Calculated properties

With DFT-HSE06, we obtain for Al on Ge's site next to interstitial F in diamond-cubic Ge (Fd-3m) (in its lowest form at each charge) a lowest principal value of the elastic dipole (positive if it expands the crystal) (charge 0) of 5.5 eV, a middle principal value of the elastic dipole (positive if it expands the crystal) (charge 0) of 5.5 eV and a highest principal value of the elastic dipole (positive if it expands the crystal) (charge 0) of 14.2 eV. Calculations on the aqueous conversion of [WO3(C2H4O2)(H2O)]²⁻ (octahedral, singlet, ligand bound by 2 alcohol O) to [WO3(C2H4O2)]²⁻ (trigonal bipyramidal, singlet, ligand bound by 2 alcohol O) (balanced by liquid water; ligand, in any protonation state: ethylene glycol) with ωB97M-V/SMD//B3LYP-D4 with 12 explicit outer waters and a learned potential's vibrations (remark: not checked against measurements; unsure by about 10 kJ/mol) yield a standard Gibbs energy change at 25 °C of 14.0 kJ/mol. Calculations on a defect pair of a Sr substitutional on Hf and a vacancy on the O sublattice (Sr(Hf)–V(O)) in monoclinic hafnium dioxide (P21/c, no. 14) (O sublattice position coordinated by 3 Hf atoms, mean separation 2.08 Å, total spin magnetization 0 μB (charge state 0), 1 μB (charge state -1)) with DFT-r2SCAN (remark: the host also self-traps holes; such values missed their lab check) yield an emission width at 0 K (hole capture at charge -1) of 0.51 eV. With DFT-r2SCAN, we obtain for an In atom (bonded to 6 O; 3.93 Å from the defect) at an O vacancy (charge +2; the missing O was bonded to 4 In; nearest metals In at 2.4 Å, In at 2.4 Å, In at 2.7 Å, In at 2.9 Å and Zn at 3.6 Å) in In-Zn-O in the amorphous phase (In:Zn at. ratio 2:1) (remark: such values missed their lab check, which had only other elements; a learned potential made the glass) a quadrupole coupling C_Q of ¹¹⁵In of -350 MHz and a field-gradient asymmetry η of 0.29.